Simulation summary

Ruddlesden–Popper Ti2Sr3O7
functional: Boltzmann equation in r2SCAN
mean width of the phonons, as a share of their frequency, at 600 K by the Boltzmann equation in r2SCAN: 9.86 %

strontium chromate in P2_1/c
functional: Boltzmann equation in r2SCAN
mean width of the phonons, as a share of their frequency, at 600 K by the Boltzmann equation in r2SCAN: 9.63 %

BeAg2GeTe4 in I-4, temperature: 600
functional: Boltzmann equation in r2SCAN+rVV10
mean width of the phonons, as a share of their frequency, at 600 K by the Boltzmann equation in r2SCAN: 7.62 %

La2Sr2O5 in Cmce
functional: Boltzmann equation in r2SCAN
mean width of the phonons, as a share of their frequency, at 600 K by the Boltzmann equation in r2SCAN: 10.87 %